{"formula": "Zr3Si2", "sg": "P4/mbm", "case": "(211) surface", "xc": "DFT (r2SCAN)", "vacuum work function [eV]": 3.7}
{"formula": "TiNb7", "sg": "I4/mmm", "xc": "DFT-LDA", "bulk elastic modulus [GPa]": 181}
{"formula": "triclinic Ca2Mo3O8", "sg": "P-1", "case": "(01-1) surface plane", "xc": "r²SCAN+U+rVV10", "E_surf [J/m2]": 1.1}
{"formula": "ZrMoO4", "sg": "P2/c", "xc": "r²SCAN+U", "ρ [g/cm3]": 5.76, "energy relative to the most stable decomposition products [meV/atom]": 75}
{"formula": "orthorhombic Ni5Pt6Ge", "sg": "Immm", "xc": "DFT (r2SCAN)", "ΔH_f [eV/atom]": -0.2}
{"formula": "rhombohedral La2MgMnO6", "sg": "R-3", "xc": "hybrid DFT (HSE06)", "computed bandgap [eV]": 4.2}
{"formula": "orthorhombic ordered Hf3Sn0.125Si1.875", "sg": "Imm2", "xc": "DFT (r2SCAN)", "magnetic moment per atom [μ_B/atom]": 0.0}
{"formula": "monoclinic Cu2ZnSiSeS3", "sg": "Cm", "case": "(001) surface plane", "xc": "DFT (r2SCAN)", "E_surf [J/m2]": 0.5}
{"formula": "monoclinic AgNpO4", "sg": "P21/c", "xc": "DFT (r2SCAN)", "ΔH_f [eV/atom]": -2.0}
{"formula": "tetragonal Ti4NbIn3", "sg": "I4/mmm", "xc": "DFT (r2SCAN)", "ρ [g/cm3]": 7.08, "energy relative to the most stable decomposition products [meV/atom]": 6, "crystal binding energy relative to isolated atoms [eV/atom]": 4.28, "total DOS at the Fermi energy [per eV per atom]": 0.48}
{"formula": "MgCdTeSe", "sg": "R3m", "xc": "HSEsol", "magnetic moment per atom [μ_B/atom]": 0.0}
{"formula": "tetragonal TaV2", "sg": "I4/mmm", "xc": "DFT (r2SCAN)", "ΔH_f [eV/atom]": 0.0}